First-principles data

According to r2SCAN meta-GGA, Ba₂ZnHfGeO₃ in P4/nmm has a density of 7.33 g/cm³, an energy above the lowest-energy combination of other phases of 119 meV atom⁻¹, an atomisation energy per atom of 5.43 eV/atom and a DOS at EF of 0.09 per eV per atom.